Simulation summary

1. Ti on Si's site near the interface of SiO2 on Si0.75Ge0.25(001) strained to Si, 1.3 Å into the amorphous SiO2 from interface 1, at a site bonded to 4 O: TASK (remark: one site in one model; shallow levels aren't counted) sole stable charge state within the Si0.75Ge0.25 band gap 0.00 e